When the (11-20) facet of rhombohedral ZnGaAsS [R3m] (ZnGaAsS termination above ZnGaAsS) is calculated with r²SCAN, the surface formation energy is 0.59 J m-2.
We ran r²SCAN on the (10-10) facet of hexagonal ScFeGe [P-62m] (Sc termination above Ge) and found that its surface formation energy is 1.73 J m-2.
We ran r²SCAN+rVV10 on the (010) facet of monoclinic InTeS [P21/c] (InTe termination above 2 S) and found that its surface formation energy is 0.35 J m-2.
We ran r²SCAN on the (100) facet of orthorhombic Nd2Zn5Sn [Cmcm] (Nd2Zn5Sn termination above Nd2Zn5Sn) and found that its surface formation energy is 1.33 J m-2.